Simulation summary

formula	space group	case	theory	remark	result
Al4HfTiO10	Amm2	+2.4% biaxial strain in the (001) plane, other dimensions held	DFT (r2SCAN)	-	average nearest-neighbor distance 1.886 Å; minimum distance from O to its nearest neighbors 1.813 Å; longest O bond length in the first coordination shell 2.277 Å
SiGe3O8	C2	-2% uniaxial strain along [010]	DFT (PBE)	-	electron effective mass m* 0.50 m_e
Ga5AlPAs5	P3m1	+1.5% uniaxial strain along [1-100]	HSE06@PBE	-	computed Eg 1.08 eV
Li2GeS3	Cmc21	-	MACE-MPA-0+D3(BJ) (machine-learned potential)	without LO-TO splitting	top zone-centre optical mode 418 cm⁻¹